Computed values

crystal; space group; system; functional; remark; result; experimental value
Hf3SeS4Te; P1; -; HSE06+D3; -; "mass per unit volume 6.418 g cm⁻³; average distance from each atom to its closest neighbor 2.578 angstrom; cell parameter a 6.380 angstrom; lattice parameter b 6.381 angstrom; c-axis lattice parameter 7.279 angstrom; average distance d_avg from Se to the 3 nearest atoms 2.665 angstrom"; -
rhombohedral LAO; R-3c; +2% axial strain along [11-20] at fixed cross-section; HSE06 hybrid DFT; -; calculated E_g 5.1 eV; unstrained LaAlO3 (perovskite, R-3c): band gap 5.6 eV
TaGe; Fm-3m; -; HSE06 hybrid DFT; -; "density of electronic states g(E) within roughly 0.2 eV on either side of the Fermi level 0.486 states/eV per atom; mean Fermi speed 7.353 10⁵ m/s"; -
LiCuAl2S4; I-4; on the lattice of LiCuAl2Se4; DFT (PBEsol); without LO-TO splitting; maximum zone-center phonon frequency (no LO-TO splitting) 368 1/cm; -
AlBP2; Pmn21; +1.6% uniaxial strain along [001]; HSE06 hybrid DFT; -; calculated E_g 1.3 eV; -
GaIrMgSr; R3m; fixed SrMgNiGa cell; r2SCAN+SOC; -; density of electronic states g(E) within roughly 0.2 eV on either side of the Fermi level 0.519 states/eV per atom; -
GaHf2Ge3; R-3m; -; MS2; -; calculated E_g 0.0 eV; -
Rh3P3I5Cl; P31m; -; r2SCAN+D3(BJ); -; mean atomic volume 25 Å³ per atom; -
K2GaYO4; P2/m; -; r2SCAN+rVV10; doubtful; hole effective mass (harmonic mean over directions) 1.102 mₑ; -
BNbO4; F-43m; -; r2SCAN+D3(BJ); -; "frequency of the lowest Γ-point optical mode (negative values denote imaginary frequencies) -47.58 1/cm; average electronic part of the relative permittivity 2.696; static refractive index n(0) averaged over directions 1.642; signed birefringence (n_ε − n_ω) 0.000"; -
Ga2SbSe; R-3m; -; optB88-vdW+U+SOC; -; density of electronic states g(E) within roughly 0.2 eV on either side of the Fermi level 0.374 states/eV per atom; -
CdPb2I6; P-31m; -; DFT-LDA; without LO-TO splitting; maximum zone-center phonon frequency (no LO-TO splitting) 132 1/cm; -